crystal, space group, functional, remark, result
tetragonal Fe3RuPt12, P4/mmm, DFT-r2SCAN, -, formation enthalpy -0.22 eV/atom
tetragonal Ag4SnSb, P4/mmm, DFT-r2SCAN, -, formation enthalpy 0.11 eV/atom
monoclinic Sr2Zn3(PO4)2(TeO3)2, P21/c, DFT-r2SCAN, -, stiffness matrix element C44 26.6 GPa; stiffness matrix element C55 36.5 GPa; stiffness matrix element C66 47.8 GPa; stiffness matrix element C15 -5.6 GPa; stiffness matrix element C25 -6.3 GPa; stiffness matrix element C35 -3.9 GPa
triclinic C6H8BaO10S2, P-1, r2SCAN+rVV10, -, stiffness matrix element C11 46.3 GPa; stiffness matrix element C12 26.7 GPa; stiffness matrix element C13 22.2 GPa; stiffness matrix element C22 54.4 GPa; stiffness matrix element C23 26.6 GPa; stiffness matrix element C33 82.9 GPa
triclinic C14H15N3OS2, P-1, r2SCAN+rVV10 shifted to the HSE06 gap, -, refractive index n (λ → ∞) 1.85; electronic dielectric constant 3.41; refractive index n (λ = 589 nm) 1.90; Δn (long-wavelength limit) 0.261; birefringence at 589 nm 0.298; Abbe no. 19
monoclinic BaCaP4O12, P21/c, DFT-r2SCAN, -, average Ba Bader charge 1.72 e; average Ca Bader charge 1.68 e; average P Bader charge 3.88 e; average O Bader charge -1.58 e
NiCuZn, C2/c, DFT-r2SCAN, -, mean Bader atomic volume of nickel 11.9 Å3; mean Bader atomic volume of copper 11.6 Å3; mean Bader atomic volume of zinc 11.3 Å3
Mg2PdAg, Fm-3m, DFT-r2SCAN, -, mean Bader atomic volume of magnesium 5.9 Å3; mean Bader atomic volume of palladium 28.9 Å3; mean Bader atomic volume of silver 26.6 Å3
C3H3AgN2O3S, P21/c, r2SCAN+rVV10, -, stiffness matrix element C44 13.8 GPa; stiffness matrix element C55 22.2 GPa; stiffness matrix element C66 8.2 GPa; stiffness matrix element C15 2.4 GPa; stiffness matrix element C25 9.9 GPa; stiffness matrix element C35 37.6 GPa
monoclinic AgAl2O2(PO4), C2/c, DFT-r2SCAN, -, O 2p electron count per atom (filled states) 5.1; O 2p-band center vs. VBM (occupied states) -3.58 eV
cubic ScCoNiIn, F-43m, DFT-r2SCAN, -, reflectance at 450 nm 42 %; reflectance at 550 nm 53 %; reflectance at 633 nm 50 %; reflectance at 650 nm 50 %
SmCuSi, P63/mmc, DFT-r2SCAN, -, shear modulus 53.8 GPa; elastic modulus (E) 136 GPa; Poisson's coefficient ν 0.27; mass per unit volume 6.85 g/cm³; bulk modulus 94.4 GPa; universal anisotropy index (5G_V/GR + KV/KR − 6) 1.0
orthorhombic Hf3Mo2Pd, Cmmm, DFT-r2SCAN, -, bulk modulus 164 GPa
orthorhombic YScPt2Ga4, Amm2, DFT-r2SCAN, -, Ga–Ga nearest-neighbor distance 2.57 Å; shortest Pt–Ga bond length 2.58 Å; shortest Sc–Pt bond length 2.86 Å; shortest Y–Pt bond length 2.86 Å
Na5LaW4O16, I41/a, DFT-HSE06, -, calculated band-gap energy 6.37 eV
tetragonal PdSb2O6, P42/mnm, DFT-r2SCAN, -, paramagnetic Curie temperature θp -122 K
orthorhombic ZnScInTe3, Cmcm, r2SCAN+rVV10, -, average electron effective mass 0.60 m_0
tetragonal Y5Rh4In, P4/mmm, DFT-r2SCAN, -, reflectance at 450 nm 41 %; reflectance at 550 nm 42 %; reflectance at 633 nm 49 %; reflectance at 650 nm 51 %
monoclinic In2CrBr8, C2/m, r2SCAN+U+rVV10, -, magnetization M 0.00 μB/atom
tetragonal Ta3V4Sn, P4/mmm, DFT-r2SCAN, -, ρλ product along the least favorable axis 36.3 ×10⁻¹⁶ Ω m²
orthorhombic Ta5Ga2Sn, Fmmm, DFT-r2SCAN, -, Sn-site Vzz 10.1 ×10²¹ V/m²; EFG asymmetry parameter η at the Sn site 0.20
monoclinic CsAlP2SeS6, C2, r2SCAN+rVV10, -, conduction-band density-of-states effective mass 4.3 m_0; effective density of states in the conduction band at 300 K 2.2e+20 per cm³; energy offset of the second conduction band from the first 0.18 eV; valence-band hole effective mass 2.6 m_0; valence-band density-of-states effective mass 3.8 m_0; 300 K effective density of valence-band states NV 1.9e+20 per cm³
trigonal Zr8C3P2N3, P-3m1, DFT-r2SCAN, "metallic, and in good metals electrons carry most of the heat", bulk modulus divided by modulus of rigidity 1.48; P-wave velocity VP 7.88 km/s; shear sound velocity 4.70 km/s; average elastic wave velocity vm 5.20 km/s; Debye temperature (ΘD) 642 K; minimum lattice thermal conductivity 1.7 W/m-K
triclinic CsPuBr2Cl6, P-1, r2SCAN+U, -, magnitude of CQ(Br) 776 MHz; highest Br NQR frequency 389 MHz
trigonal Ba3FeSn2O9, P-3m1, DFT-HSE06, -, calculated band-gap energy 0.00 eV
cubic Ca3SnN, Pm-3m, DFT-r2SCAN, -, magnetization M 0.09 μB/atom
orthorhombic Ag3(AsF6)F2, C222, r2SCAN+rVV10, -, Ag 4d electron count per atom (filled states) 9.9; Ag 4d-band center vs. VBM (occupied states) -1.51 eV; As 4s electron count per atom (filled states) 0.6; As 4s-band center vs. VBM (occupied states) -11.68 eV; As 4p electron count per atom (filled states) 0.9; As 4p-band center vs. VBM (occupied states) -7.95 eV
ScCr2HfS6, R3, DFT-r2SCAN, -, "plasma energy ħω_p 1.25 eV; vF,rms 1.89 ×10⁵ m/s; λ × ρ0 64.2 ×10⁻¹⁶ Ω m²; smallest intraband plasma frequency 1.21 eV; ωp,max 1.33 eV; product of bulk resistivity and mean free path (ρ0λ) along the optimal axis 58.0 ×10⁻¹⁶ Ω m²"
tetragonal Y4CoB14, P4/mnc, DFT-r2SCAN, -, stiffness matrix element C11 454 GPa; stiffness matrix element C12 86.6 GPa; stiffness matrix element C13 57.4 GPa; stiffness matrix element C33 407 GPa; stiffness matrix element C44 147 GPa; stiffness matrix element C66 156 GPa
hexagonal ThRhGa, P-62m, DFT-r2SCAN, -, formation enthalpy -0.95 eV/atom
monoclinic C2H10N2O8P2Zn2, C2/c, r2SCAN+rVV10, -, C 2p electron count per atom (filled states) 2.9; C 2p-band center vs. VBM (occupied states) -4.97 eV; P 3p electron count per atom (filled states) 1.1; P 3p-band center vs. VBM (occupied states) -4.93 eV; O 2p electron count per atom (filled states) 5.1; O 2p-band center vs. VBM (occupied states) -2.73 eV
orthorhombic ScAg6Al6, Immm, DFT-r2SCAN, -, formation enthalpy -0.14 eV/atom